Fe<sub>6</sub>PtAu (space group P4/mmm); AM05 (remark: doubtful: it includes the strain energy of another functional's geometry); formation energy: 0.04 eV/atom
W<sub>3</sub>MoS<sub>2</sub>Se<sub>6</sub> (space group P3m1); PBE+D3(BJ); formation energy: -0.69 eV/atom
CoAgO<sub>4</sub> (space group Amm2); rev-vdW-DF2; formation energy: -0.29 eV/atom
In5AlAs6 (space group P3m1); PBE; formation energy: -0.27 eV/atom
Re<sub>6</sub>Pb<sub>2</sub>MnO<sub>18</sub> (space group R-3m); PBE+U; formation energy: -1.88 eV/atom
Sc<sub>2</sub>GaAl<sub>3</sub>N<sub>6</sub> (space group Cm); PBEsol (remark: doubtful: it includes the strain energy of another functional's geometry); formation energy: -1.28 eV/atom
CdFeCr<sub>2</sub>O<sub>6</sub> (space group Pmc2<sub>1</sub>); PBE+U; formation energy: -1.80 eV/atom
ScCuMn<sub>2</sub>S<sub>4</sub> (space group P4/mmm); PBE; formation energy: -0.53 eV/atom
Pb<sub>3</sub>HfSn<sub>2</sub>O<sub>9</sub> (space group Cmmm); PBEsol; formation energy: -1.86 eV/atom
LiAlCo<sub>4</sub>Se<sub>8</sub> (space group F-43m); r2SCAN; formation energy: -0.56 eV/atom
ZrMoCS (space group P-6m2); PW91 (remark: doubtful: it includes the strain energy of another functional's geometry); formation energy: -0.85 eV/atom
LaPd<sub>2</sub>Al<sub>3</sub> (space group P6/mmm); PBE; formation energy: -0.84 eV/atom
CuInSn (space group P3m1); PBE; formation energy: 0.10 eV/atom
MgZn<sub>2</sub>O<sub>3</sub> (space group Cm), Cm-ordered, unlike-pair fraction 50%; PBEsol; formation energy: -1.86 eV/atom
Pb<sub>3</sub>ZrTi<sub>2</sub>O<sub>9</sub> (space group Cm); r2SCAN; formation energy: -2.60 eV/atom
Co<sub>3</sub>Ni<sub>4</sub>Sn<sub>4</sub> (space group P3m1); LDA (remark: doubtful: it includes the strain energy of another functional's geometry); formation energy: -0.11 eV/atom
BaMnPbSb (space group Imm2); PBE; formation energy: -0.30 eV/atom
Nb₃ReS₈ (space group R3m); TPSS (remark: doubtful: it includes the strain energy of another functional's geometry); formation energy: -0.93 eV/atom
ZnSnN<sub>2</sub> (zinc tin nitride) (space group R3m); LDA; formation energy: -0.25 eV/atom
Sn<sub>2</sub>Te<sub>2</sub>SeS (space group Pm); PW91 (remark: doubtful: it includes the strain energy of another functional's geometry); formation energy: -0.17 eV/atom
HfMoN<sub>2</sub> (space group C2/m); LAK (remark: doubtful: it includes the strain energy of another functional's geometry); formation energy: -0.96 eV/atom
HfTaSi<sub>2</sub> (space group Pmmm); PBE; formation energy: -0.33 eV/atom
CaCuFe4O8 (space group R3m); PBE; formation energy: -1.37 eV/atom
TaPbS<sub>2</sub> (space group P6<sub>3</sub>/mmc); PBE; formation energy: -0.95 eV/atom